First-principles data

[hybrid DFT (HSE06)] CaCl2CsH [P4/mmm]: theoretical bandgap = 4.73 eV
[r2SCANh] Cr2InO8Sc [P-3m1]: theoretical bandgap = 2.82 eV